Computed values

When the gas-phase dissociation TeHCl → TeCl + H is calculated with r2SCAN-D4//ωB97X-D3(BJ) (remark: not checked against measurements), the bond dissociation energy (BDE) at 0 K is 2.52 eV. We ran HISS on one N atom replacing one O atom in a-InGaZnO4 at a reduced density of 5.24 g/cm³ (O site originally coordinated by two Ga (1.81, 1.86 Å) and one Zn (2.00 Å), Fermi level at the CBM, referenced to ½N2 and ½O2) (remark: a learned potential made the glass; not checked against measurements, and a related check on crystals missed; one site in one model; includes a lasting rearrangement of the glass) and found that its energy required to form the defect in charge state +1 is 6.84 eV.